## InAlN2 (space group Cm)
DFT-r2SCAN results
formation enthalpy: -0.84 eV atom⁻¹

## tetragonal Bi₂OSe₂ (space group P4/nmm, no. 129)
vdW-DF-cx results
mass density: 8.26 g/cc
decomposition energy (negative if stable): 39 meV per atom